[HSE06] MoWTa2As4 (space group Amm2) (remark: doubtful: it includes the strain energy of another functional's geometry): energy of formation = -0.41 eV per atom
[mBEEF] Hf3Pt3Ge2C (space group I-4m2): energy of formation = -0.61 eV per atom
[PET-OMat-S (machine-learned potential)] Sn3P4 (space group P-43m): energy of formation = 0.05 eV per atom
[LDA] Mg3PI3 (space group Pm): energy of formation = -1.06 eV per atom
[r²SCAN] Rh2MgSi (space group P4/mmm): energy of formation = -0.79 eV per atom
[PET-OMat-S (machine-learned potential)] SnSi11 (space group P-4m2): energy of formation = 0.05 eV per atom
[PET-MAD-S 1.6 (machine-learned potential)] AgRhRu4 (space group P-6m2): energy of formation = 0.14 eV per atom
[N12] PbTlKI4 (space group Cm): energy of formation = -0.84 eV per atom